C15H14CoN2O4 [#2] / HSE / calculated band gap E_g: 3.06 eV
In2TeSe [#99] / HSE / calculated band gap E_g: 0.00 eV
palladium chromium selenide (Pd2CrSe6) [#12] / HSE / calculated band gap E_g: 0.00 eV
magnesium scandium gallium chloride (MgScGaCl6) [#163] / HSE / calculated band gap E_g: 3.78 eV
Ti2ON2 [P1] / HSE / calculated band gap E_g: 2.02 eV
orthorhombic silicon disulfide [#72] / HSE / calculated band gap E_g: 3.84 eV
thallium rhodium neptunium sulfide (Tl2Rh2NpS6) [#12] / r²SCAN / calculated band gap E_g: 0.57 eV
bismuth zinc sulfide (Bi2ZnS4) [#227] / HSE / calculated band gap E_g: 0.96 eV
magnesium rhodium silicide (Mg2Rh5Si3) [#36] / r²SCAN / calculated band gap E_g: 0.00 eV
potassium magnesium hafnium sulfide (K2MgHfS4) [#10] / HSE / calculated band gap E_g: 2.34 eV
cesium scandium uranium sulfide (Cs3Sc2US6) [#12] / HSE / calculated band gap E_g: 0.47 eV
LiFeVSe3 [P21/m] / HSE / calculated band gap E_g: 0.00 eV